Computed values

formula, symmetry, method, result
Ba2PdGe2, C2/m, r²SCAN, "unscreened Drude ħω_p 2.09 eV; minimum principal-axis bare plasma energy ħω_p,min 0.85 eV; lowest plasmon energy ħω_pl 10.65 eV; absorptance averaged over the solar spectrum in the opaque limit 54 %; daylight transmittance of a 10 nm film 42 %; spectral width of the indefinite-permittivity range 0.00 eV"
TaFeSi, P-62m, r²SCAN, Fe spin moment magnitude (with SOC) 2.08 Bohr magnetons
L10 MnIr, -, r²SCAN, imaginary part of the dielectric constant due to interband transitions at 0.5 eV 28; imaginary part of the dielectric constant due to interband transitions at 0.75 eV 27; imaginary part of the dielectric constant due to interband transitions at 1 eV 26; imaginary part of the dielectric constant due to interband transitions at 1.25 eV 25; imaginary part of the dielectric constant due to interband transitions at 1.5 eV 28; imaginary part of the dielectric constant due to interband transitions at 2 eV 43
BaReN3, C2/c, r²SCAN, occupation n_5p per Ba atom 6.0; occupied Ba 5p band center relative to the valence band maximum -11.38 eV; occupation n_5d per Re atom 4.4; occupied Re 5d band center relative to the valence band maximum -4.14 eV; occupation n_2p per N atom 4.2; occupied N 2p band center relative to the valence band maximum -2.35 eV